Calculated properties

| formula | symmetry | system | functional | remark | result | measured |
|---|---|---|---|---|---|---|
| K2TlCl3 | Immm | (001) surface, 6.7 Å film | HISS | - | calculated smallest direct gap 4.929 eV | - |
| monoclinic Bi₂CaMn₂ | No. 11 | - | PBEsol+DMFT | not the ground state | largest lasting moment of a d shell in the paramagnet 3.522 μB; largest instantaneous moment of a d shell 3.668 μB | - |
| La2Cu4AlSn3 | C222 | Zn substituting for Sn (4-fold site), 1 in 9 | r²SCAN+SOC | - | substitution energy 0.5 eV | - |
| NiAs-type niobium(II) sulfide | - | tellurium dopant on a sulfur site, on 1 of 18 sublattice sites | r²SCAN | - | density of states within about 0.4 eV of the Fermi level 0.609 states/eV per atom | - |
| (110)-oriented tetragonal NbRhZr₂ surface | No. 123 | film thickness 7.0 Å | r²SCAN+SOC | - | work function 4.2 eV | - |
| (100)-oriented tetragonal Br₂HK surface | No. 140 | film thickness 14.5 Å | HISS+SOC | - | ionization potential 7.7 eV | - |
| monoclinic tungstia | No. 14 | lead dopant on a tungsten site (site 2 of 2), on 1 of 8 sublattice sites | HSE06 | doubtful: the moment doesn't fit the electron count, so bands are partly filled on this k-mesh | calculated widest gap near the Fermi level 2.453 eV; calculated gap between filled and empty levels 0.000 eV; net spin moment of the cell 0.744 μB; largest spin moment on one atom 0.077 μB | WO3 (P21/c): band gap = 2.6 eV (n-type) |
| CrB-type VB | Cmcm | (100) surface, 9.0 Å film | SCAN+rVV10 | doubtful: it includes the strain energy of another functional's geometry | surface energy 4.9 J/m² | - |
| tetragonal Al₄CoCuNi₂ | No. 99 | - | PBEsol+DMFT | - | largest lasting moment of a d shell in the paramagnet 0.277 μB; largest instantaneous moment of a d shell 1.327 μB | - |
| trigonal Hf₃P₄Ti | No. 156 | - | SevenNet-0 (machine-learned potential) | - | energy of formation -1.3 eV per atom | - |
| Zr2Ti3Si4 | P21/c | Ga substituting for Si (next to 1 Si, 5 Ti and 3 Zr), 1 in 16 | vdW-DF-C09 | - | density of states within about 0.4 eV of the Fermi level 0.656 states/eV per atom | - |
| Na3BrI2 | I4/mmm | (110) surface, 12.6 Å film | BLYP | - | ionization potential 5.8 eV | - |